First-principles data

zinc-blende BeS, Ru_Be, 1-in-27 replacement
functional: HSE06
calculated gap between filled and empty levels: 0.522 eV
net spin moment of the cell: 2 μB
largest spin moment on one atom: 1.298 μB